Formula & Symmetry & System & Method & Calculated band gap [eV] & observed \\
\hline
PbZrO3 & Pm-3m & on the lattice of PbTiO3 & DFT-r2SCAN & 2.91 & - \\
SnSiO4 & Cmmm & on the lattice of TiSiO4 & AM05 & 2.71 & - \\
ordered In0.5Ga0.5AlSe3 & R3 & biaxially strained by +2.4% in the (0001) plane & DFT-PBEsol & 0.00 & - \\
AlN (aluminium nitride) & - & ε_[0001] = +2.4%, uniaxial & GW (G0W0 from PBE) & 5.63 & unstrained AlN (P63mc): band gap 6.0 eV (direct) \\